DFT results

GGA-PBE predicts that hexagonal Cd<sub>3</sub>SeTe<sub>2</sub> (P6<sub>3</sub>mc) has an E<sub>f</sub> of -0.49 eV atom⁻¹.